the reaction HCOOH* → HCO* + OH* on Mo(110) precovered with 2.3 (EtCp) per nm² (periodic surface cell of 1.75 square nanometres) was studied in harmonic transition-state theory on r2SCAN+rVV10//rev-vdW-DF2 (remark: the same calculation in rev-vdW-DF2 missed its lab check on clean surfaces' barriers), where its log10 of the forward rate constant in s⁻¹ at 200 °C equals 11.3, its log10 of the forward rate constant in s⁻¹ at 300 °C equals 11.7, its log10 of the forward rate constant in s⁻¹ at 400 °C equals 11.9 and its base-10 logarithm of the per-site reverse rate constant in s⁻¹ at 300 °C and unit coverages equals -1.2.